The N-Al pair (N_O–Al_Si) in sinoite (Si₂N₂O) (charge 0, spin 1, about C1 symmetry, nucleus: N with 3 Si at 1.70 to 1.74 Å, 2.73 Å from the atom with the most spin) was studied in HSE06 hybrid DFT, where its ¹⁴N principal hyperfine coupling constant (smallest in magnitude) equals 1.57 MHz, its principal component of A(¹⁴N) with the second-largest magnitude equals 1.61 MHz, its ¹⁴N HFC tensor principal value of greatest magnitude equals 7.36 MHz and its core polarisation term of the ¹⁴N isotropic HFCC equals -1.73 MHz. the second transition state in the aqueous cleavage of the Ga-N bond of GaF2(H2O)-NHGa(OH)2(H2O) (a cluster model of GaN) by H2O2 (keeping its O-O bond) (3 further explicit waters, etchant at 1 mol/L, a path on which the metal first binds the new group; at this point: Ga-N breaks) was studied in B3LYP-D4/C-PCM, where its Ga-N bond distance (bond to the leaving group) equals 3.059 angstrom and its imaginary frequency magnitude equals 119 cm-1. The C-C pair (C_O–C_O) in corundum (Al₂O₃) (charge -1, spin 1/2, about C1 symmetry, nucleus: O with 4 Al at 1.83 to 2.10 Å, 3.56 Å from the atom with the most spin) was studied in PBEsol on HSE06 geometries (remark: the sign means little, as η is near 1), where its electric quadrupole interaction constant eQV_zz/h of O-17 equals -1.80 MHz. A hydroxyl's H at an O vacancy holding two H (charge +2) in amorphous In-Ga-Zn oxide (In:Ga:Zn = 3:1:1) was studied in HSE06 on r²SCAN geometries (remark: such values missed their lab check, which had only other elements; a learned potential made the glass; some sites include a lasting rearrangement of the glass), where its magnitude of the ²H NQCC C_Q, 8-site average equals 0.245 MHz, its magnitude of the ²H NQCC C_Q, lowest of 8 sites equals 0.205 MHz, its largest absolute ²H quadrupole coupling constant C_Q among 8 sites equals 0.288 MHz and its 1σ dispersion in the magnitude of C_Q (e²qQ/h) for ²H over 8 sites equals 0.032 MHz. A Pt atom occupying a Mo lattice site (Pt_Mo) in rhombohedral MoS₂ was studied in DD-RSH-CAM (remark: spin-orbit coupling matters here, and is left out; less sure for a partly filled d or f shell; a charge may not be stable), where its (1-/2-) level relative to the valence band maximum equals 1.14 eV and its (1-/2-) level's depth below the conduction band minimum equals 0.18 eV. Within r²SCAN ΔSCF on HSE06 geometries, an O atom (bonded to 2 Si at 1.62 Å with an angle of 148°; 2.4 Å from the defect's centre; 5.5 Å into the amorphous SiO2 from the other interface) at an O vacancy (charge 0; 4.5 Å into the amorphous SiO2 from the interface) in a stack of SiO2 on Si0.5Ge0.5(001) strained to Si (remark: atoms' shifts narrowly missed their lab check; one small model of the interface; the alloy is an ordered stand-in) is found to have an O 1s binding energy shift relative to the average inside the defect-free amorphous SiO₂ of -0.21 eV. Within r²SCAN on r²SCAN+rVV10 geometries, a C atom (in C14H18Ru; bonded to 3 C and Ru) of reacted Ru(EtCp)2 (rearranged) on clean Ru(0001) surface (surface coverage 0.99 nm⁻²) (remark: other products may be lower; a charge-transfer final state, so the main line may lie higher) is found to have a QTAIM charge of C in the presence of the core hole, including the hole's charge of -1.21 e and an adsorbate Bader electron gain in the core-hole state (overstates charge transfer) of 0.85. An O atom (bonded to C; one of 5 alike) of intact adsorbed Mo(CO)6 on clean Cu₂O(111) surface (surface coverage 0.81 nm⁻²) was studied in r²SCAN ΔSCF on r²SCAN+rVV10 geometries (remark: its lab check passed, but had no case like this; another termination may be more stable; the surface is metastable, as it has a lower form; partly dissociated, with a bond stretched by over 18%; includes a rearrangement of the slab; a bond of the surface opens), where its O 1s initial-state shift vs. the substrate line equals 1.58 eV. Within r²SCAN+rVV10, Sr-substituted polar orthorhombic HfO₂ with Sr on 6.25% of cation sites and 3.12% of the O sites vacant to compensate it (biaxially strained (0%) (111) film, single Hf₃₀Sr₂O₆₂ SQS, coherent polarization reversal through the tetragonal structure) (remark: the tetragonal structure is distorted) is found to have a mean anion displacement relative to the cations of 0.461 angstrom and a mean effective charge of an anion over its switching displacement of -1.95 e. the reaction Si3H8* → SiH3SiH2SiH2* + H* on Ru/Si-terminated CsCl-type RuSi(110) precovered with 3.1 PF3 per nm² (0.97 nm² cell) was studied in r²SCAN+rVV10//rev-vdW-DF2 (remark: the same calculation in rev-vdW-DF2 missed its lab check on clean surfaces' barriers; an adsorbate has partly split; the top lies below the separated reactants or products), where its activation barrier for the back reaction starting from separately adsorbed products equals 0.34 eV. Within r²SCAN+rVV10, the band of the O-H stretch of OH bonded to Si (one mode per cell) at the reacting site after the step O-H* + Hf(OiPr)4 → O-Hf(OiPr)3* + iPrOH on α-cristobalite SiO₂(101) with a single-silanol density of 4.9 nm⁻² (computational cell 1.6 nm² in area) (remark: the product may have lower forms) is found to have a mean length of the bonds involved in the stretch of 0.962 angstrom and a Cartesian interatomic force constant along the bond of 49.7 eV/Å². Ge on Zr's site next to Hf on Zr's site in monoclinic ZrO2 in P21/c (charge -2, atom: O with 1 Ge at 2.03 Å, 1 Zr at 2.05 Å and 1 Hf at 2.07 Å, 2.0 Å from the defect) was studied in r2SCAN meta-GGA, where its ground-state Bader charge of O equals -1.31 e and its defect-induced change in the Bader charge on oxygen equals -0.01 e. Within r2SCAN meta-GGA, Ga on N's site in Nb4N3 in I4/mmm (the lowest of the inequivalent sites) (remark: not checked against measurements) is found to have a solution energy of Ga relative to bulk Ga and N₂ of 6.37 eV. the reaction SiF₃-OAl(OH)₂(H₂O) + H2O assisted by H₃PO₄ (aqueous Si–O cleavage, Al silicate cluster model) (explicit solvation by 3 further H2O, 1 mol dm⁻³ etchant, by an associative mechanism) was studied in PBE0-D3(BJ)/SMD//B3LYP-D4 (remark: this method missed its lab check; includes the metal's uptake of water; the metal may hold too few waters; forms with a further bridge, which can be much lower, were left out), where its free energy of the Si–O bond-breaking transition state TS4 relative to the isolated reactants at 25 °C equals 22.6 kJ/mol and its Gibbs free energy of the product complex relative to the separated reactants at 25 °C equals -33.8 kJ/mol. A top Ga atom (originally bonded to 3 N and 2 Cl) carrying 2 CF3COO (the surface has 2 Cl fewer) on GaN(0001) with three Cl for every four top Ga atoms (periodic surface cell, 1.05 nm² in area) was studied in r²SCAN+rVV10 (remark: a state may be metastable; the polar slab has an unscreened field), where its Bader charge on Ga equals 1.85 e, its net Bader charge of all ligands equals -1.43 e, its outward displacement of the Ga atom equals 3.18 angstrom, its bond length from the Ga atom to its nearest bonded surface atom equals 2.22 angstrom and its number of bonds still linking the Ga atom to the surface equals 1. Within one-shot HSE06 on r²SCAN+rVV10 orbitals and geometries, a free-standing (001) slab of monoclinic (P21/c) HfO₂ with 6 cation layers (Sm-doped on Hf sites in a 2×1 cell, 2 Sm and 1 O vacancy per 53 Å² cell, bare, dopants in the middle layers) (remark: not checked against measurements; the doped film is only metastable; the k-mesh can miss a band edge; 4f levels left out) is found to have an ionisation energy I measured to the upper of the slab's two vacuum levels of 8.19 eV, a depth of the valence band maximum below the lower of the two surface vacuum levels of 7.63 eV, an EA (higher-vacuum-level surface) of 3.35 eV, a χ (surface with lower E_vac) of 2.79 eV and a calculated VBM–CBM gap (counting any surface states) of 4.84 eV. Within r²SCAN+rVV10, AlInSe₂Te in a single α-In₂Se₃-type layer with bottom-up stacking Se, Al, Te, In, Se (reference: polar form with bottom tetrahedral metal, reversed-polarization form at its own equilibrium lattice constant) (remark: not checked against measurements) is found to have an energy relative to the polar form of -31.94 meV per 5-atom cell. Within r2SCAN meta-GGA, an interstitial Ge atom close to the interface of HfO₂/SiO₂ with Si₀.₇₅Ge₀.₂₅(001) pseudomorphically strained to Si (7.0 Å into the Si0.75Ge0.25 from interface 4, the lower (001) face of Si0.75Ge0.25 against SiO2, bonded to 2 Ge + 4 Si at charge +2, bonded to 3 Si at charge -2) (remark: one site in one model; shallow levels aren't counted) is found to have a stable charge state q at EF = EV (Si₀.₇₅Ge₀.₂₅) of 2 e and a favored charge state under n-type-limit conditions, EF = EC of Si₀.₇₅Ge₀.₂₅ of 0.00 e. a Pca2_1 Hf₀.₅Zr₀.₅O₂(111) ferroelectric capacitor with Pt(111) electrodes under short-circuit boundary conditions (10 cation layers thick, ordered alloy, fcc Pt strained to match the film, abrupt interfaces, single domain, polarization relative to cubic fluorite) was studied in RPBE on r²SCAN+rVV10 geometries (remark: the same calculation in HSE06 missed its lab check; an electrode reconstructed), where its electron barrier Φe at the interface with negative bound polarization charge equals 2.19 eV, its electron barrier height for polarization directed toward the interface equals 2.16 eV, its p-type SBH (polarization away from the interface) equals 1.95 eV and its hole injection barrier at the electrode to which the polarization points equals 1.97 eV. Within PBEsol at r²SCAN's lattice, the Mg-Al pair (Mg_Zn–Al_Zn) in zinc oxide ZnO (charge +1, Cs symmetry, local vibrational mode: the 3rd highest of 9) (remark: its lab check passed, but had no case like this) is found to have a harmonic vibrational wavenumber of 661 cm-1. gaseous GeMeCl (name: chloro(methyl)germanium) was studied in G0W0@ωB97X-D3(BJ)//ωB97X-D3(BJ) (remark: not checked against measurements), where its ionisation energy of occupied level 6, counted from the highest, degenerate levels grouped equals 22.6 eV and its ionisation energy of occupied level 7, counted from the highest, degenerate levels grouped equals 24.6 eV. Within ωB97X-D3(BJ), the transition state for the gas-phase protolysis reaction HfI₄ + PH₃ → Hf(PH₂)I₃ + HI (reaction path with 2S+1 = 1) is found to have an imaginary frequency magnitude of 501 cm-1, a r_I–P (extra reactant–reactant bond) of 3.21 angstrom, a Mayer bond order of the additional I–P bond between the two reactants of 0.13 and a Hirshfeld charge of the first reactant fragment of 0.05 e. Within RPBE//rev-vdW-DF2, the reaction Cu(hfac)(cod)* → Cu(cyclo[CH2CH2CHCHCH2CHCHCH])(hfac)* + H* on Al-terminated θ-CuAl2(001) precovered with 21.9 Cu per nm² (1.83 nm² cell, cod: 1,5-cyclooctadiene, hfac: hexafluoroacetylacetonate) (remark: the barrier may be far too high, as the path may not begin at the reactant's lowest pose; counts from the reactant's rearranged layer; the top may be too high, as its layer is in a higher form than the reactant's; the layer is metastable; it binds differently on the clean surface) is found to have an ETS(covered) − ETS(clean), both relative to the gas phase of 0.93 eV. Within r2SCAN meta-GGA, Sr on Nb's site in ferroelectric LiNbO3 in R3c is found to have a shortest Sr–O separation, defect charge +3 of 2.42 angstrom, a Sr off-site displacement, q = +3 of 0.29 angstrom, a shortest Sr–O separation, defect charge +1 of 2.31 angstrom, a Sr off-site displacement, q = +1 of 0.32 angstrom, a shortest Sr–O separation, defect charge -1 of 2.28 angstrom and a Sr off-site displacement, q = -1 of 0.30 angstrom.